First-principles data

MnAu$_{4}$Ag (space group P4/mmm, no. 123) by DFT-r2SCAN (remark: not the ground state) -> density of states within about 0.4 eV of the Fermi level 0.303 states/eV per atom, spin polarisation near the Fermi level -14.82 %, largest spin moment on one atom 4.332 μB